When CH2 adsorbed on Ru(0001) precovered with 2.0 CH2CHCHCH2 per nm² (1.02 nm² cell) is calculated with optB88-vdW//rev-vdW-DF2 (remark: the same calculation in rev-vdW-DF2 missed its lab check on clean surfaces), the formation energy ΔE_f with respect to gaseous CH4 and H2 is 0.60 eV and the adsorption energy difference from the bare surface (positive if weaker) is 0.10 eV.